Computed values

AlCoNb (I4mm), manganese substitutional on niobium, 1/9 substitution by HSE06 -> density of states within about 0.4 eV of the Fermi level 0.348 states/eV per atom, spin polarisation near the Fermi level -4.26 %, net spin moment of the cell 18.78 μB, largest spin moment on one atom 4.056 μB
Au2Mg3Zn4 (C2/m) by HSE06 -> density of states within about 0.4 eV of the Fermi level 0.270 states/eV per atom
ordered Sn0.2Ge0.8Se0.4Te0.6 (R3m), (11-20) facet, t_film = 4.1 Å by HSE06 -> calculated band gap 1.24 eV
Ge3Nb4Ta (I4/mcm) by PET-OMAD-S (machine-learned potential) -> elastic constant C44 64.39 GPa, Poisson's ratio (Hill average) 0.283, longitudinal speed of sound in a polycrystal 5.497 km/s, transverse speed of sound in a polycrystal 3.025 km/s, elastic Debye temperature 395.6 K